Calculated properties

Formula	Space group	System	Method	Remark	Result
tetragonal AlInP₂	P-4m2	Rh-for-In substitution	HSE06	-	d_min(Rh–P), q = -1 2.31 angstrom; Rh dopant offset from the lattice site at q = -1 0.02 angstrom; d_min(Rh–P), q = -2 2.36 angstrom; Rh dopant offset from the lattice site at q = -2 0.03 angstrom
the reaction Ru(acac)2(CO)2* → Ru(CH3C(O)CC(CH3)O)(acac)(CO)2* + H* on Al-terminated RuAl(100) precovered with 14.9 Al per nm²	-	1.61 nm² cell, acac: acetylacetonate	r²SCAN+rVV10//rev-vdW-DF2	the same calculation in rev-vdW-DF2 missed its lab check on clean surfaces' barriers; the layer is metastable	transition-state level on the energy profile, with the gas-phase reactant as zero -0.17 eV
W thermal ALD process WO₂Cl₂/HI/H₂ on W(110)	-	doses: 10 Pa for 2 s then 100 Pa for 10 s then 100 Pa for 10 s, with 5 s purges	a mean-field microkinetic model on optB88-vdW//rev-vdW-DF2 (worse than guessing on published processes)	this model missed its lab check; saturation is unsure, as dense layers rebuild the surface; no growth of W; that may be false, as this functional puts deposition too far uphill	net per-cycle W growth at 100 °C 0.00 atoms/nm²; net per-cycle W growth at 200 °C 0.00 atoms/nm²; net per-cycle W growth at 300 °C 0.00 atoms/nm²; net per-cycle W growth at 400 °C 0.00 atoms/nm²
amorphous In-Ga-Zn oxide (In:Ga:Zn = 2:1:1)	-	O atom (neighbours Zn at 1.91 Å (which has 3 O), Zn at 1.97 Å (4 O), In at 2.15 Å (5 O), Zn at 2.19 Å (5 O)), defect-free, quenched sample 7, 1 eV broadening, energy scale calibrated to ZnO's measured peak	r²SCAN with a full core hole	such values missed their lab check; a learned potential made the glass	oxygen K-edge photoabsorption onset (defined by σ reaching 0.25 Mb) 531.98 eV; O K-edge absorption centroid position in the 528–548 eV window 538.28 eV; X-ray absorption peak energy Ep (O K edge, 1st of 3 peaks) 533.6 eV; E_peak (O K-edge XAS, 2nd of 3 peaks) 538.0 eV; O K-edge XAS peak energy E_peak (3rd of 3) 542.3 eV
a-In-Zn-O (cation ratio In:Zn = 1:2)	-	O atom (bonded to 1 In and 3 Zn; 3.40 Å from the defect) at an O vacancy with one H 2.6 Å away (charge -1; as H on metal; the missing O was bonded to 2 In and 1 Zn; the metals nearest to the vacant site are Zn at 1.7 Å, In at 1.7 Å, In at 1.9 Å, In at 3.2 Å and Zn at 3.7 Å)	LAK on r²SCAN geometries	such values missed their lab check; a learned potential made the glass; metals trap two of the electrons, and in HSE06 such forms are almost never as stable as charge +1; the sign means little, as η is near 1	¹⁷O QCC (C_Q) -2.46 MHz
β-Si₃N₄(0001) covered with NH₂ (6.0 nm⁻²) and NH (6.0 nm⁻²)	-	band of the wag of NH2 bonded to Hf and Si (mixed with the skeletal bend at Si bonded to four N; the lower in wavenumber of 2 such; one mode per cell) at the reacting site after the step N-HfCl(NH2)2* + NH3 → N-Hf(NH2)3* + HCl (earlier: HfCl4 binds at N-H and loses Cl as HCl, then NH3 replaces the grafted group's Cl with NH2, releasing HCl (twice)), cell covering 1.5 square nanometres	PBEsol	not checked against measurements; the product may have lower forms; less sure, as it couples to atoms that were held; rough, from few k-points	in-plane IR intensity per cell (x + y) 38 km/mol
α-cristobalite SiO2(101) with 4.9 single silanols per nm²	-	etch step (*O)3SiF + HCl(g) + NH3(g) → (*O)2SiClF + *OH + NH3(g) (HCl breaking the Si-O back bond, with NH3 as the proton's relay), 1.63 nm² cell	r²SCAN+rVV10	a proton is already shared or passed in the adsorbed state; the saddle covers only a later part of the step	ZPE correction to the activation energy from the adsorbed state -0.11 eV
gaseous W(CO)5(CNMe)	-	name: pentacarbonyl(methyl isocyanide)tungsten	ωB97M-V//ωB97X-D3(BJ)	-	C 2p character of the excess-electron orbital in the fragmented anion 45 %; W 5d character of the excess-electron orbital in the fragmented anion 20 %; O 2p character of the excess-electron orbital in the fragmented anion 19 %; W 6s character of the excess-electron orbital in the fragmented anion 4 %; proportion of the fragmented anion's extra-electron orbital not accounted for by shells occupied in the isolated atoms 7 %; spatial extent (rms radius) of the excess-electron orbital in the fragmented anion 2.2 angstrom
HCHO(a) → HCO(a) + H(a) on Rh(111) precovered with 1.3 hexafluoroacetylacetonato ligands/nm²	-	1.57 nm² cell, hfac: hexafluoroacetylacetonate	r²SCAN+rVV10//rev-vdW-DF2	the same calculation in rev-vdW-DF2 missed its lab check on clean surfaces' barriers; the slab's lower magnetic state isn't used	forward barrier Ea,fwd, referenced to the adsorbed reactant 0.12 eV; reverse activation barrier from the separately adsorbed products 0.63 eV
simulation model 2 of a non-crystalline SiO₂ layer over non-crystalline InGaZnO₄	-	O vacancy with added F (charge +1; 4.0 Å into the amorphous InGaZnO4 from the interface; nearest its centre are F at 0.0 Å, Ga at 1.8 Å and Zn at 2.4 Å) in a stack	PBEsol on HSE06 geometries	atoms' shifts narrowly missed their lab check; one small model of the interface; includes a wider rearrangement of the stack; atoms move off their sites	defect-induced O 1s XPS binding energy shift in the initial-state approximation for the one atom of the higher-valued of 2 types located 2.7 Å from the center of the defect 0.41 eV; change in initial-state O 1s binding energy caused by the defect at one atom 2.8 Å from its centre 0.17 eV; change in initial-state O 1s binding energy caused by the defect at one atom 2.9 Å from its centre 0.19 eV; change in initial-state Zn 2p binding energy caused by the defect at one atom 3.1 Å from its centre 0.28 eV; initial-state ΔBE(O 1s) due to the defect (single atom, lower ΔBE of 2 site types 3.1 Å from defect center) -0.16 eV; defect-induced O 1s XPS binding energy shift in the initial-state approximation for the one atom of the higher-valued of 2 types located 3.1 Å from the center of the defect 0.24 eV
4H-SiC	P63mc	C on Si's site next to C on Si's site, in its lowest form at each charge	r²SCAN	not checked against measurements	relaxation volume in charge state +1 with the Fermi level at the valence band maximum -15.3 Å3; relaxation volume of the defect with charge +1, electron chemical potential at the CBM -14.9 Å3; rate of change of the formation energy with equibiaxial tensile strain in (001), charge +1, Fermi level at the top of the valence band 309 meV/%; lowest slope of formation energy vs. tensile strain among defect orientations, uniaxial stress along [100], charge +1, Fermi level at the valence band maximum 61 meV/%; strain coefficient of the formation energy (tension positive) for uniaxial loading along [100] with free lateral relaxation, most positive over orientations, charge +1, Fermi level at EV 202 meV/%
wurtzite beryllium oxide	P6₃mc	Crᵢ diffusion, path: the lowest for long-range travel, charge 0	PBEsol	the supercell may bias an open shell's anisotropy; not checked against measurements	slope of migration energy vs. tensile biaxial strain in the (001) plane -222 meV/%; min. dE_m/dε over orientations (uniaxial stress ∥ [100], tensile ε > 0) -142 meV/%; highest change in migration barrier per unit tensile strain over all orientations, uniaxial stress along [100] 35 meV/%
hexagonal lanthanum oxide	-	Y-for-La substitution complexed with an Y-for-La substitution, ground-state configuration in each charge state	HSE06	the supercell may bias an open shell's anisotropy; not checked against measurements	hydrostatic strain-induced shift in formation energy for charge state q = -1 at ΔV/V = -1.5%, with EF at the valence band maximum -128 meV; hydrostatic strain-induced shift in formation energy for charge state q = -1 at ΔV/V = +1.5%, with EF at the valence band maximum 113 meV; E_form(ε_biax = -2%) − E_form(ε_biax = 0), (001) plane, q = -1, EF = EV -229 meV; E_form(ε_biax = +2%) − E_form(ε_biax = 0), (001) plane, q = -1, EF = EV 16 meV; change in defect formation energy at -1% strain under uniaxial stress along [100] for charge state -1, most favorable orientation, Fermi level at the VBM -71 meV; change in defect formation energy at +1% strain under uniaxial stress along [100] for charge state -1, most favorable orientation, Fermi level at the VBM -20 meV
wurtzite AlN	P63mc	Cd on Al's site, charge 0, spin 1/2, about C3v symmetry, nucleus: N with 4 Al at 1.91 to 1.92 Å, 5.22 Å from the atom with the most spin	r²SCAN on HSE06 geometries	-	¹⁴N NQCC 0.19 MHz; ∫(ρ↑ − ρ↓) dV over the atom's Voronoi cell 0.016 electrons
HZO	Pc	N-for-O substitution complexed with an Y-for-Zr substitution, polar orthorhombic phase, Hf and Zr in alternate (001) planes, charge +2, at a 3-fold site of O, C1 symmetry, local vibrational mode: the only one	RPBE at r²SCAN's lattice	its lab check passed, but had no case like this; the structure may be metastable in r2SCAN	mode frequency (harmonic) 913 cm^-1
alpha-quartz GeO2	P3121	F migration by the interstitial mechanism, path: the lowest for long-range travel along one line, charge +1	r²SCAN	a rival form or path lies close; not checked against measurements	lowest principal component of the activation elastic dipole tensor, transition state minus the orientation average of the ground state (positive if the crystal expands) -1.6 eV; middle eigenvalue of ΔP = P_saddle − ⟨P_ground state⟩, with ⟨ ⟩ the average over orientations (positive for lattice expansion) -0.5 eV; largest principal value of the saddle-point elastic dipole tensor relative to the orientationally averaged ground-state dipole tensor (positive for lattice expansion) 5.8 eV
second transition state (TS2) on the pathway in which NH₂O⁻ attacks SiH₂(OH)-GeH₃ (a cluster representing SiGe) in water and breaks its Si–Ge bond	-	3 further explicit waters, etchant at 1 mol/L, associative path; at this point: Si-Ge breaks	ωB97M-V/SMD//B3LYP-D4	-	Wiberg bond order (WBO) of the silicon–germanium bond to the leaving group 0.36; IAO atomic charge at the Si centre 1.24 e; q_IAO(leaving Ge) -0.28 e
cubic zirconium nitride	Fm-3m	Fe-for-Zr substitution	r²SCAN	not checked against measurements	solution energy of Fe relative to bulk Fe and bulk Zr 3.56 eV
a-Ga-Zn-O (cation ratio Ga:Zn = 1:1)	-	Zn atom (bonded to 3 O; to 4 O without the defect; 2.49 Å from the defect) at interstitial H (charge -1; as a hydroxyl; nearest metals Zn at 2.3 Å, Zn at 2.5 Å, Zn at 2.6 Å, Zn at 2.6 Å and Ga at 2.8 Å)	LAK on r²SCAN geometries	such values missed their lab check; a learned potential made the glass; metals trap two of the electrons	C_Q (e²qQ/h) of ⁶⁷Zn -24.8 MHz
cubic cadmium telluride	F-43m	Al on Cd's site at the Cd core of the Frank partial of interstitial type, partial with b = 1/3⟨111⟩ bounding a (111) stacking fault, ξ ∥ ⟨110⟩, lowest-energy core of those found, 1 defect per 18.5 Å of line length	r²SCAN	-	nearest-neighbor distance of Al in bulk, q = +1 2.66 angstrom; Löwdin atomic charge on Al in the bulk (q = +1) 0.26 e
free-standing (101) slab of tetragonal (P42/nmc) Hf₀.₅Zr₀.₅O₂ with 6 cation layers	-	indexed with a 3.6 × 3.6 × 5.2 Å unit cell, Hf and Zr alternating plane by plane, unpassivated faces, 1 Zn at Hf sites plus 1 vacant O site per 45 Å² cell, dopants in the outermost cation layer	LDA on r²SCAN+rVV10 geometries	the same calculation in r2SCAN+rVV10 missed its lab check; the doped film is only metastable; the doped film is only metastable with the dopants in the middle; includes a rearrangement of a face with the dopants in the middle	segregation energy relative to the film midplane, with E_seg < 0 meaning segregation is favourable -1.057 eV per Zn
otherwise Cl-saturated Ge(001)(2×1)	-	reaction I* + H* → HI(g) (recombinative desorption) at the two atoms of one dimer (Ge-I and Sn-H), cell cross-section 2.56 nm² parallel to the surface	HSE06-D3(BJ)//r²SCAN+rVV10 with a ωB97M-V cluster correction	not checked against measurements	ΔE_rxn (separated products) 1.94 eV; surface reaction energy excluding product desorption 1.09 eV; energy needed to release the adsorbed product into the gas phase 0.85 eV
a bilayer of H-MoSeTe (Se-Mo-Te from the bottom) sliding from AbA BcB to AbA CaC stacking	-	sites lettered from the bottom, anions in capitals	r²SCAN+rVV10	-	a (constrained to the monolayer lattice constant aML) 3.418 angstrom
fluorinated α-Al2O3(0001), with 15.3 F per nm²	-	ligand transfer F* + CH3COCl → Cl* + CH3COF, which hands Cl to a top Al atom (originally bonded to 3 O and 3 F), 1.37 nm² cell	r²SCAN+rVV10	a surface atom is also pulled from its site; the product has a lower form	ΔZPE of reaction (separated reactants → separated products) -0.01 eV